DFT results

With DFT-PBE, we obtain for Sb substituting for Zn in MgZnSSe (Pmm2) (1 in 8) a length of lattice vector a of 4.121 Å, a lattice parameter b of 4.041 Å, a unit cell dimension c of 5.741 Å, a mean distance between the dopant and its 4 nearest neighbours of 2.807 Å and a lattice volume change on a per-atom basis of 2.294 %.
Calculations on the (111) surface plane of L12 Fe3Pt (8.5 Å thick) with DFT-r2SCAN yield a work function Φ of 5.00 eV.
With DFT-PBEsol, we obtain for SnGe2N4 (P21/m) a volume of 13.7 A^3/atom.
With DFT-r2SCAN, we obtain for a neutral C-site vacancy (next to 1 Mo, 3 Ta and 2 W) in ordered TaW0.5Mo0.5C2 (Amm2) (supercell size: 24 atoms) a density of electronic states g(E) within roughly 0.4 eV on either side of the Fermi level of 0.465 states/eV per atom.
Calculations on P replacing Se in Janus SnSSe (+0.75% equibiaxial strain parallel to (0001), P doping level 11.1%) with PBE+D3(BJ) (remark: doubtful: the moment doesn't fit the electron count, so bands are partly filled on this k-mesh) yield a net magnetic moment of the simulation cell (spin only) of 0.527 μB and a largest local spin magnetic moment μ_spin of 0.114 μB.
With DFT-PBE, we obtain for the (110) surface plane of TaVC2 (P4/mmm) (10.8 Å thick) a density of electronic states g(E) within roughly 0.2 eV on either side of the Fermi level of 0.532 states/eV per atom.
Calculations on Y2AlSnSi2 (C2/m) with PET-OMat-S (machine-learned potential) yield a ΔHf of -0.53 eV atom⁻¹.
Calculations on Cu7Au2Zn3 (P321) with DFT-PBEsol (remark: doubtful: it includes the strain energy of another functional's geometry) yield a ΔHf of -0.04 eV atom⁻¹.
With HSE06@PBE, we obtain for the (010) surface plane of ordered In0.5Ga0.5N (Pmc21) (17.7 Å thick) a CBM depth below vacuum of 4.60 eV.
With DFT-PBEsol, we obtain for the (010) surface of HfMoAs4 (Cm) (5.0 Å film) a surface energy γ of 1.67 J/m^2.
With DFT (LDA), we obtain for a neutral Y vacancy in YIn3N4 (Pm-3m) (32-atom cell) an average outward movement of the atoms coordinating the defect site of 0.060 Å and a displacement d_max of the most displaced host atom of 0.065 Å.
With DFT-PBEsol, we obtain for a neutral P-site vacancy (site 2 of 3) in B2NP (Cm) (vs. pure elements, 36 atoms/cell) an E_form of 2.62 eV.